Simulation summary

With DFT-r2SCAN, we obtain for trigonal Sn3Bi2Se6 in P-31m (remark: doubtful: the cell's symmetry or starting geometry may have kept it from a lower structure) a density of states N(E) averaged over approximately EF ± 0.4 eV of 0.099 states/eV per atom.

With BEEF-vdW, we obtain for orthorhombic BaSrMg5Hg5 in Pmmm a density of states N(E) averaged over approximately EF ± 0.4 eV of 0.519 states/eV per atom.

Calculations on Ti2Fe2Ir4CoNi3Ga4 in Fmm2 with DFT-PBEsol yield a density of states N(E) averaged over approximately EF ± 0.4 eV of 0.658 states/eV per atom, a degree of spin polarisation around EF of -42.90 % and a maximum spin magnetic moment on a single atom of 2.502 Bohr magnetons.

Calculations on rhombohedral Pd3CuSn2Sb6 in R-3 with optB88-vdW yield a density of states N(E) averaged over approximately EF ± 0.4 eV of 0.486 states/eV per atom.